First-principles data

With RPBE-D3//r2SCAN+rVV10, we obtain for Zn(iPr)2 adsorbed on hydroxylated α-Al2O3(0001), with 15.3 bridging OH per nm² (molecular adsorption, coverage 0.73 nm⁻²) (remark: not checked against measurements) an adsorption energy E_ads (negative = exothermic) of -0.94 eV. With RPBE-D3//r2SCAN+rVV10, we obtain for HNMe2 adsorbed on fluorinated monoclinic HfO2(-111), with 18.3 F per nm² (molecular adsorption, coverage 0.76 nm⁻²) (remark: not checked against measurements; the surface is metastable, as it has a lower form; a bond of the surface opens) an adsorption energy E_ads (negative = exothermic) of -1.04 eV. With HSE06-D3//r2SCAN+rVV10, we obtain for 2,2,6,6-tetramethyl-3,5-heptanedione (enol) adsorbed on amorphous SiO2 with 4.1 OH per nm² (molecular adsorption, coverage 0.34 nm⁻²) (remark: the same calculation in r2SCAN+rVV10 missed its lab check; one small patch, and a learned potential made the glass; the surface is metastable, as it has a lower form) an adsorption energy E_ads (negative = exothermic) of -1.34 eV. Calculations on SiH3F on the (111) surface of molybdenum with r2SCAN+rVV10//rev-vdW-DF2 (remark: the same calculation in rev-vdW-DF2 missed its lab check; some starts fell apart, so it may be short-lived) yield an E_ads (negative if bound) of -1.73 eV and an energy of formation from HF(g), SiH4(g) and H2(g) of -2.88 eV. Calculations on SiCl4 on Si(100)(2×1) with a single OH and a single H on each dimer, the OH groups aligned on one side of the row (molecular adsorption, coverage 0.85 nm⁻²) with HSE06-D3//r2SCAN+rVV10 (remark: not checked against measurements) yield an adsorption energy E_ads (negative = exothermic) of -0.46 eV. With optB88-vdW//rev-vdW-DF2, we obtain for BH3 on the (0001) surface of ruthenium (remark: the same calculation in rev-vdW-DF2 missed its lab check) an E_ads (negative if bound) of -2.76 eV. With HSE06-D3//r2SCAN+rVV10, we obtain for C2H6 on the unpassivated (111) face of bixbyite-phase In2O3 (molecular adsorption, coverage 0.56 nm⁻²) an adsorption energy E_ads (negative = exothermic) of -0.43 eV.